{"formula": "InKCs2BrCl3", "sg": "Pm", "xc": "HSE06", "remark": "doubtful: it includes the strain energy of another functional's geometry", "energy of mixing from Cs2KInBr4 and Cs2KInCl4 in the P2/m structure [meV/atom]": 3.575}
{"formula": "InKCs2Br2Cl2", "sg": "P2/m", "xc": "r²SCAN", "remark": "doubtful: the cell and its end members may not have kept one structure", "energy of mixing from Cs2KInBr4 and Cs2KInCl4 in the P2/m structure [meV/atom]": 9.785}